With r²SCAN, we obtain for Mn6ZnP4 in P-6m2 a log moment slope with log volume of 1.71 and a hydrostatic bulk modulus of 54.6 GPa.
With r2SCAN+rVV10, we obtain for KMg4As3 in R-3m an electron density of states mass of 0.47 m_e, an effective density of conduction states at 300 K of 8e+18 per cm³, a distance to the next conduction band of 0.89 eV, a hole mass of 0.85 m_e, a hole density of states mass of 1.8 m_e and an effective density of valence states at 300 K of 5.9e+19 per cm³.